crystal; case; theory; remark; isotropic ²⁹Si hyperfine coupling a [MHz]; axial ²⁹Si hyperfine coupling b (A∥ = a + 2b) [MHz]
diamond cubic elemental silicon; gallium–vacancy defect pair (Ga_Si–Va_Si), charge 0, spin 1/2, about Cs symmetry, nucleus: Si with 3 Si at 2.37 to 2.44 Å, 3.73 Å from the atom with the most spin, mean of 2 alike; DD-PBE0 on HSE06 geometries; the isotropic part lacks core polarization; -59.4; -4.18